First-principles data

When La2Mo2O9 in P1 is calculated with r²SCAN, the largest longitudinal e is 2.27 C/m², the largest thickness coupling k2 is 19.5 %, the largest shear thickness coupling k2 is 15.9 %, the largest clamped film e31f is 1.17 C/m² and the largest harvesting figure is 6.6 GPa.
We ran r²SCAN on monoclinic BaS3O9 in P21 and found that its largest longitudinal e is 0.13 C/m², its largest longitudinal d is 5.8 pC/N, its largest shear d is 12.9 pC/N, its size of hydrostatic d is 3.0 pC/N, its largest longitudinal g is 114 mV m/N and its largest thickness coupling k2 is 0.9 %.
When triclinic Mg2SnVO6 in P1 is calculated with r²SCAN+U and HSE06, the largest longitudinal e is 2.39 C/m², the largest longitudinal d is 11.9 pC/N, the largest shear d is 14.3 pC/N, the size of hydrostatic d is 4.5 pC/N, the largest longitudinal g is 57.0 mV m/N and the largest thickness coupling k2 is 10.2 %.
When tetragonal Ba2Ag2TeSF2 in P4mm is calculated with r²SCAN, the largest longitudinal e is 0.05 C/m², the largest longitudinal d is 1.0 pC/N, the largest shear d is 2.6 pC/N, the size of hydrostatic d is 0.1 pC/N, the largest longitudinal g is 7.8 mV m/N and the largest thickness coupling k2 is 0.0 %.
We ran r²SCAN on hexagonal Tl3Ga9O2S13 in P-6 and found that its largest longitudinal e is 0.68 C/m², its size of hydrostatic d is 0.0 pC/N, its largest longitudinal g is 102 mV m/N and its largest clamped film e31f is 1.04 C/m².
We ran r²SCAN+rVV10 and r²SCAN on orthorhombic Cu3NbTe2Se2 in Cmm2 and found that its largest longitudinal e is 0.17 C/m², its largest longitudinal d is 3.2 pC/N, its largest shear d is 5.7 pC/N, its size of hydrostatic d is 1.8 pC/N, its largest longitudinal g is 43.1 mV m/N and its largest thickness coupling k2 is 0.6 %.
When BaW2TeO9 in P21 is calculated with r²SCAN, the largest longitudinal e is 0.88 C/m², the largest longitudinal d is 10.0 pC/N, the largest shear d is 18.8 pC/N, the size of hydrostatic d is 5.9 pC/N, the largest longitudinal g is 48.7 mV m/N and the largest thickness coupling k2 is 3.3 %.
When rhombohedral Mg3InGaO6 in R3m is calculated with r²SCAN, the largest longitudinal e is 0.54 C/m², the largest longitudinal d is 3.3 pC/N, the largest shear d is 4.2 pC/N, the size of hydrostatic d is 1.0 pC/N, the largest longitudinal g is 38.7 mV m/N and the largest thickness coupling k2 is 1.5 %.
When zinc-blende aluminum arsenide is calculated with r²SCAN, the largest longitudinal e is 0.08 C/m², the largest longitudinal d is 0.7 pC/N, the largest shear d is 1.2 pC/N, the size of hydrostatic d is 0.0 pC/N, the largest longitudinal g is 7.7 mV m/N and the largest thickness coupling k2 is 0.0 %.
When triclinic Y11Nb3O24 in P1 is calculated with r²SCAN, the largest longitudinal e is 1.44 C/m², the largest longitudinal d is 10.3 pC/N, the largest shear d is 16.3 pC/N, the size of hydrostatic d is 4.8 pC/N, the largest longitudinal g is 46.5 mV m/N and the largest thickness coupling k2 is 4.7 %.
When monoclinic Gd3Y13O24 in C2 is calculated with r²SCAN and HSE06, the largest longitudinal e is 0.02 C/m², the largest longitudinal d is 0.1 pC/N, the largest shear d is 0.1 pC/N, the size of hydrostatic d is 0.1 pC/N, the largest longitudinal g is 0.8 mV m/N and the largest thickness coupling k2 is 0.0 %.
When monoclinic Ge2P2S6 in Pc is calculated with r²SCAN+rVV10 and r²SCAN, the largest longitudinal e is 0.87 C/m², the largest longitudinal d is 33.9 pC/N, the size of hydrostatic d is 35.8 pC/N, the largest longitudinal g is 327 mV m/N, the largest thickness coupling k2 is 9.3 % and the largest clamped film e31f is 0.48 C/m².
We ran r²SCAN+U and HSE06 on tetragonal GaCrSbO6 in P42nm and found that its largest longitudinal e is 0.18 C/m², its largest longitudinal d is 1.2 pC/N, its largest shear d is 2.9 pC/N, its size of hydrostatic d is 0.2 pC/N, its largest longitudinal g is 6.4 mV m/N and its largest thickness coupling k2 is 0.1 %.
When tetragonal Zr2NiRuSb2 in I-42d is calculated with r²SCAN, the largest longitudinal e is 0.41 C/m², the largest longitudinal d is 3.0 pC/N, the largest shear d is 5.7 pC/N, the size of hydrostatic d is 0.0 pC/N, the largest longitudinal g is 13.2 mV m/N and the largest thickness coupling k2 is 0.3 %.
When orthorhombic SrNiC2 in Amm2 is calculated with r²SCAN, the largest longitudinal e is 0.21 C/m², the largest longitudinal d is 2.4 pC/N, the largest shear d is 3.8 pC/N, the size of hydrostatic d is 2.7 pC/N, the largest longitudinal g is 14.9 mV m/N and the largest thickness coupling k2 is 0.1 %.
We ran r²SCAN+U and HSE06 on BaFeSi4O10 in P21212 and found that its largest longitudinal e is 0.06 C/m², its largest longitudinal d is 1.2 pC/N, its largest shear d is 6.2 pC/N, its size of hydrostatic d is 0.0 pC/N, its largest thickness coupling k2 is 0.1 % and its largest shear thickness coupling k2 is 0.6 %.
We ran r²SCAN on tetragonal CdZn4O5 in I-4m2 and found that its largest longitudinal e is 1.10 C/m², its largest longitudinal d is 11.3 pC/N, its largest shear d is 22.5 pC/N, its size of hydrostatic d is 0.0 pC/N, its largest longitudinal g is 103 mV m/N and its largest thickness coupling k2 is 6.0 %.
We ran PBEsol+U on monoclinic Ag3IrF7 in Cm and found that its largest longitudinal e is 0.50 C/m², its size of hydrostatic d is 6.0 pC/N, its largest thickness coupling k2 is 4.7 %, its largest clamped film e31f is 0.42 C/m² and its largest harvesting figure is 2.1 GPa.
We ran r²SCAN on rhombohedral AuSiP in R3m and found that its largest longitudinal e is 0.17 C/m², its largest longitudinal d is 1.2 pC/N, its largest shear d is 2.0 pC/N, its size of hydrostatic d is 0.3 pC/N, its largest longitudinal g is 10.5 mV m/N and its largest thickness coupling k2 is 0.1 %.
When orthorhombic BiCd2O2(AsO4) in Cmc21 is calculated with r²SCAN, the largest longitudinal e is 0.12 C/m², the largest longitudinal d is 4.7 pC/N, the largest shear d is 14.3 pC/N, the size of hydrostatic d is 11.0 pC/N, the largest longitudinal g is 28.2 mV m/N and the largest thickness coupling k2 is 0.2 %.
When tetragonal Al2CS in P-4m2 is calculated with r²SCAN, the largest longitudinal e is 0.01 C/m², the largest longitudinal d is 0.0 pC/N, the largest shear d is 1.2 pC/N, the size of hydrostatic d is 0.0 pC/N, the largest longitudinal g is 0.4 mV m/N and the largest thickness coupling k2 is 0.0 %.
We ran r²SCAN+rVV10 and r²SCAN on tetragonal Ag2CdGeTe4 in I-4 and found that its largest longitudinal e is 0.11 C/m², its largest longitudinal d is 2.9 pC/N, its largest shear d is 7.8 pC/N, its size of hydrostatic d is 0.0 pC/N, its largest longitudinal g is 23.2 mV m/N and its largest thickness coupling k2 is 0.1 %.
When triclinic Sr6Ta2O11 in P1 is calculated with r²SCAN, the largest longitudinal e is 0.19 C/m², the largest longitudinal d is 1.9 pC/N, the largest shear d is 4.2 pC/N, the size of hydrostatic d is 0.2 pC/N, the largest longitudinal g is 14.4 mV m/N and the largest thickness coupling k2 is 0.2 %.
We ran r²SCAN+rVV10 and r²SCAN on orthorhombic C3H5CdNO2S in P212121 and found that its largest longitudinal e is 0.05 C/m², its largest longitudinal d is 1.6 pC/N, its largest shear d is 7.1 pC/N, its size of hydrostatic d is 0.0 pC/N, its largest longitudinal g is 23.7 mV m/N and its largest thickness coupling k2 is 0.1 %.
We ran r²SCAN on monoclinic CaLaGa3S7 in P21 and found that its largest longitudinal e is 0.49 C/m², its size of hydrostatic d is 1.1 pC/N, its largest longitudinal g is 134 mV m/N, its largest thickness coupling k2 is 2.7 % and its largest clamped film e31f is 0.81 C/m².
When Cd4TeSe3 in P-43m is calculated with r²SCAN+rVV10 and r²SCAN, the largest longitudinal e is 0.20 C/m², the largest longitudinal d is 5.0 pC/N, the largest shear d is 8.6 pC/N, the size of hydrostatic d is 0.0 pC/N, the largest longitudinal g is 54.2 mV m/N and the largest thickness coupling k2 is 0.6 %.
We ran r²SCAN+U and HSE06 on rhombohedral ZnCrTi(PO4)3 in R3c and found that its largest longitudinal e is 0.12 C/m², its largest longitudinal d is 0.5 pC/N, its largest shear d is 1.0 pC/N, its size of hydrostatic d is 0.5 pC/N, its largest longitudinal g is 6.3 mV m/N and its largest thickness coupling k2 is 0.1 %.
When orthorhombic CuGaTeS in I212121 is calculated with r²SCAN, the largest longitudinal e is 0.07 C/m², the largest longitudinal d is 0.8 pC/N, the largest shear d is 2.1 pC/N, the size of hydrostatic d is 0.0 pC/N, the largest longitudinal g is 7.6 mV m/N and the largest thickness coupling k2 is 0.0 %.
We ran r²SCAN+rVV10 and r²SCAN on monoclinic HgBeTe2 in Cm and found that its largest longitudinal e is 0.17 C/m², its largest longitudinal d is 3.0 pC/N, its largest shear d is 4.3 pC/N, its size of hydrostatic d is 0.8 pC/N, its largest longitudinal g is 23.2 mV m/N and its largest thickness coupling k2 is 0.2 %.
When tetragonal CuInSiS4 in I-4 is calculated with r²SCAN, the largest longitudinal e is 0.26 C/m², the largest longitudinal d is 4.6 pC/N, the largest shear d is 14.8 pC/N, the size of hydrostatic d is 0.0 pC/N, the largest longitudinal g is 56.7 mV m/N and the largest thickness coupling k2 is 0.9 %.
When tetragonal CrSnAsO6 in P42nm is calculated with r²SCAN+U and HSE06, the largest longitudinal e is 0.06 C/m², the largest longitudinal d is 0.2 pC/N, the largest shear d is 0.3 pC/N, the size of hydrostatic d is 0.1 pC/N, the largest longitudinal g is 2.2 mV m/N and the largest thickness coupling k2 is 0.0 %.
We ran r²SCAN+rVV10 and r²SCAN on tetragonal Ag2ZnSiTe4 in I-42m and found that its largest longitudinal e is 0.03 C/m², its largest longitudinal d is 0.8 pC/N, its largest shear d is 1.8 pC/N, its size of hydrostatic d is 0.0 pC/N, its largest longitudinal g is 7.3 mV m/N and its largest thickness coupling k2 is 0.0 %.